Ge$_3$Si$_2$C [Imm2, #44] by DFT (PBEsol) -> ΔE$_f$ 0.3 eV atom⁻¹
GaAlAsSb [R3m, #160] by r2SCAN meta-GGA -> hole conductivity effective mass (directional harmonic mean) 0.149 m_0
CdSnO$_3$(001) surface [C2/m, #12], 14.1 Å thick by LAK -> electron affinity 5.8 eV
Sn$_3$SiGe$_2$O$_{12}$ [P2, #3] by r2SCAN meta-GGA -> electron effective mass 0.43 m_0
In$_2$CTe(11$\bar{2}$0) surface [R3m, #160], 8.0 Å thick by r2SCAN meta-GGA -> electron affinity 4.2 eV
CoZnAsBr(11$\bar{2}$0) surface [R3m, #160], 7.0 Å thick by RPBE -> vacuum work function 4.3 eV
ordered W$_{0.5}$Mo$_{0.5}$S$_2$ [P$\bar{6}$m2, #187], biaxially strained by -3% in the (0001) plane by PBE+D3(BJ) -> lattice constant a 3.056 Å, c 12.22 Å
BaAu5 [P6/mmm], Ca substituting for Ba, 1 in 6 by MACE-MPA-0 (machine-learned potential) -> energy of substitution 0.2 eV
KNi$_2$Se$_2$(101) surface [I4/mmm, #139], 11.1 Å thick by DFT (PBEsol) -> E$_{surf}$ 0.5 J m⁻²
Li2HfO3 [C2/m], (100) surface, 14.0 Å film by rVV10 -> ionization energy 6.1 eV
Sc$_2$In$_2$GaN$_5$ [R3m, #160], neutral nitrogen self-interstitial, 30-atom supercell, referenced to the pure elements by DFT (PBE) (remark: doubtful: it includes the strain energy of another functional's geometry) -> formation energy 3.5 eV
InGaAlN$_3$ [P3m1, #156] by DFT (PBEsol) -> lattice constant a 3.266 Å, c 16.05 Å
Sn$_2$GeSi$_3$N$_8$ [Imm2, #44], gallium atom occupying a silicon lattice site (4-fold site), 1 out of 6 by r2SCAN meta-GGA (remark: doubtful: it includes the strain energy of another functional's geometry) -> energy of substitution 1.9 eV
ordered Al$_{0.75}$Ga$_{0.25}$P [P$\bar{4}$3m, #215], neutral aluminum-on-phosphorus antisite defect, 32-site supercell by DFT (PBEsol) -> net μ$_{spin}$ per cell 2 Bohr magnetons, largest atomic spin magnetic moment 0.196 Bohr magnetons
NbSF2 [P4/mmm], Ta substituting for Nb, 1 in 8 by DFT (PBEsol) -> energy of substitution 0.0 eV
H4NiPdS2O10 [P-1] by MACE-MPA-0 (machine-learned potential) -> shear modulus (VRH average) 19.44 GPa, Young's modulus (Voigt–Reuss–Hill average) 49.03 GPa, highest Γ-point phonon frequency of the simulation cell 3519 1/cm, Hill-averaged Poisson ratio 0.261, speed of sound (longitudinal, polycrystalline) 4.297 km s⁻¹, S-wave velocity of the polycrystalline material 2.443 km s⁻¹
LaRhIn$_5$ [P4/mmm, #123], mercury atom occupying an indium lattice site (12-fold site), 1 out of 20 by r2SCAN meta-GGA -> density of states within about 0.4 eV of the Fermi energy 0.338 states/eV per atom
InGa$_5$Al$_2$P$_8$ [I$\bar{4}$, #82] by DFT (PBE) -> electron effective mass 0.19 m_0
diamond (C), (111) face, 6.2-Å-thick slab passivated with hydrogen by DFT (PBEsol) (remark: doubtful) -> computed VBM–CBM gap 4.4 eV [observed: bulk C (diamond, Fd-3m): band gap = 5.4 eV (0 K)]
CoFe [Imma] by DFT (PBE) -> density of states within about 0.2 eV of the Fermi energy 0.664 states/eV per atom, average electron speed at the Fermi level 3.903 10⁵ m/s, spin polarisation near the Fermi level -57.02 %, largest atomic spin magnetic moment 2.724 Bohr magnetons [observed: CoFe (Pm-3m): ordered moment = 2.9 μB (for Fe, ordered alloy, neutron diffraction and magnetometer)]
B$_6$P(0001) surface [R$\bar{3}$m, #166], 7.9 Å thick by DFT-LDA -> ionization energy 5.7 eV
BAs [P$\bar{6}$m2, #187], 2D sheet, 4 layers thick by DFT (PBE) (remark: doubtful) -> ionization energy 5.0 eV
SnSi$_5$ [Amm2, #38] by DFT (PBE) -> ΔE$_f$ 0.1 eV atom⁻¹
In$_3$Ga$_3$S$_2$Se$_4$ [Cm, #8] by SevenNet-l3i5+D3(BJ) (machine-learned potential) -> compression modulus 29 GPa